DFT results

ScZnNaTe3 [Cmcm, no. 63] by r2SCAN+rVV10 => magnetization M 0.00 Bohr magnetons per atom